First-principles data

Formula  Space group  Case  Functional  Remark  Result  expt.
FeMgRb2H6(11-20) surface  P-3m1, #164  t_film = 6.0 Å  v2-sregTM  -  ionization potential (IP) 2.42 eV  -
MgZn4S3Te2  Cm  neutral Te vacancy (next to 3 Mg and 1 Zn), 30-atom cell  r²SCAN  -  calculated max. energy gap near E_F 0.445 eV; calculated HOMO-LUMO gap 0.445 eV  -
InSbTe2  -  arsenic atom occupying a tellurium lattice site (5-fold site) in a sheet, substitution level 1/16  r²SCAN  -  WF 4.00 eV  -
Ni3V(0 0 1) surface  Pmmn, #59  t_film = 8.7 Å  PBEsol  -  WF 5.03 eV  -
InSc2S(11-20) surface  R3m, #160  t_film = 3.5 Å  r2SCAN+SOC  -  WF 3.35 eV  -
Mg6InAl  P4/mmm  neutral Mg vacancy (next to 4 Al and 8 Mg), 32-atom cell  HSE06  -  N(E) within ~0.4 eV of E_F 0.374 states/eV per atom  -
Ba2Sc2O5  Ima2  neutral Sc vacancy (4-fold site), 36-atom cell  PBEsol  -  total spin moment m_s of the cell 3 μ_B; largest single-site spin moment (m_max) 0.564 μ_B  -
CoRb2I4  P2_1/m, #11  neutral native iodine interstitial, 28-atom supercell  evGW@r2SCAN  -  calculated max. energy gap near E_F 2.640 eV; calculated HOMO-LUMO gap 2.640 eV  -
Zn8Ag4La  C2/m, #12  neutral silver vacancy defect (site 1 of 2), 26-site supercell, all Δμ = 0 relative to the elemental phases  vdW-DF-cx  doubtful: it includes the strain energy of another functional's geometry  defect formation enthalpy ΔH_f 1.06 eV  -
Sc3Zr  P4/mmm  (110) surface, 11.3 Å film  PBEsol  -  WF 3.11 eV  -
ZrTiTe4  P2/m  Co substituting for Ti, 1 in 4  HSE06  -  N(E) within ~0.4 eV of E_F 0.182 states/eV per atom  -
Rh3Y2Mg(10-10) surface  P-3m1, #164  t_film = 8.1 Å  HSE06  -  N(E) within ~0.2 eV of E_F 0.326 states/eV per atom  -
Ru2LaSi2N  I4/mmm, #139  germanium atom occupying a silicon lattice site, 5.56% Ge doping  PBEsol  -  N(E) within ~0.4 eV of E_F 0.399 states/eV per atom  -
Ta6CuPd3  Amm2  -  r²SCAN  -  calculated density 14.80 g/cm³; mean nearest-neighbor separation 2.738 Å; cell length a 4.643 Å; length of lattice vector b 4.645 Å; unit cell dimension c 15.28 Å; average distance from Pd to its 14 nearest neighbors 2.935 Å  -
SrTiN2  P4/nmm  -  r²SCAN  -  average volume per atom 14.5 A^3/atom  -
CuBaAsS4  I-4, #82  -  PET-OMat-S (machine-learned potential)  -  incompressibility 29 GPa  -
AuLaSrGe  F-43m, #216  -  r²SCAN  -  cell length a 7.584 Å  -
IrRu2Si3  P4/mmm, #123  neutral ruthenium vacancy defect, 24-site supercell, all Δμ = 0 relative to the elemental phases  HSE06  doubtful: it includes the strain energy of another functional's geometry  defect formation enthalpy ΔH_f 1.87 eV  -
AgNO3  P21212  Na substituting for Ag, 1 in 8  r²SCAN  -  cell length a 3.842 Å; length of lattice vector b 6.466 Å; unit cell dimension c 5.264 Å; average distance from the dopant site to its 6 nearest neighbors 2.399 Å; relative change in volume per atom -0.648 %  -
SnPdAg2(11-20) surface  P-6m2, #187  t_film = 9.0 Å  LDA  -  N(E) within ~0.2 eV of E_F 0.544 states/eV per atom  -
CuLaCaTe3  Cmcm, #63  neutral native copper interstitial, 36-site supercell, all Δμ = 0 relative to the elemental phases  HSE06  doubtful: it includes the strain energy of another functional's geometry  defect formation enthalpy ΔH_f 1.09 eV  -
Ir3Y5  Cc, #9  lutetium atom occupying an yttrium lattice site (5-fold site), substitution level 1/20  HSE06  -  N(E) within ~0.4 eV of E_F 0.542 states/eV per atom  -
TlSr2SbO6  R-3, #148  lead atom occupying a thallium lattice site, substitution level 1/4  PET-OMAD-S (machine-learned potential)  -  energy of substitution -0.40 eV  -
ordered Hf0.5Zr0.5Ga(1 1 0) surface  I4_1md, #109  t_film = 8.1 Å  HSE06  -  N(E) within ~0.2 eV of E_F 0.570 states/eV per atom  -
6R-tantalum diselenide  -  -  rVV10  -  cell length a 3.515 Å; unit cell dimension c 38.17 Å  a = 3.46, c = 37.9 Å (6R, phase reported at Ta excess x 0.03-0.25)
Tl2PtCl4Br2  I4/mmm  -  PET-MAD-S 1.6 (machine-learned potential)  -  C44 10.68 GPa; Voigt-Reuss-Hill Poisson ratio ν_VRH 0.300; aggregate compressional wave velocity V_P 2.142 km s⁻¹; transverse elastic wave velocity in the polycrystal 1.144 km s⁻¹; Debye temperature from elastic wave velocities 125.5 K  -
zinc germanium nitride (ZnGeN2)  I-42d, #122  (1 1 0) slab, t_film = 6.4 Å  SOGGA  -  conduction band minimum below the vacuum level 4.27 eV  -
Cs2GeCl4Br2(1 0 0) surface  I4/mmm, #139  t_film = 11.1 Å  HSE06  -  ionization potential (IP) 7.44 eV  -
AgLa2Si2  C2/m, #12  -  PET-OMAD-S (machine-learned potential)  -  incompressibility 67 GPa  -
Al2Ga2Co3(0001) surface  R-3m, #166  t_film = 19.2 Å  r²SCAN  -  WF 4.93 eV  -
InCsBr3  P-1, #2  -  PBEsol  -  formation energy per atom -1.35 eV/atom  -
Pd2Sb  Cc, #9  -  r²SCAN  -  N(E) within ~0.4 eV of E_F 0.284 states/eV per atom  -